First-principles data

SrHfPd2 (space group P4/mmm, no. 123), neutral Sr on the Pd site, supercell of 32 atoms; PBEsol; electronic density of states near the Fermi level (within about 0.4 eV): 0.622 states/eV per atom
ScPt2Zn3 (space group P6/mmm), neutral Sc-on-Zn antisite, 36-atom cell; HSE06; electronic density of states near the Fermi level (within about 0.4 eV): 0.396 states/eV per atom
(110) Ga2GeSe surface (space group I-42d, no. 122), d_slab = 4.0 Å; r2SCAN; theoretical lowest direct band-gap energy E_dir: 1.726 eV
(001) RhAsS surface (space group P2_13, no. 198), d_slab = 5.8 Å; PBEsol; theoretical bandgap: 0.32 eV; vs observed: bulk RhAsS (phase not stated): band gap 1.2 eV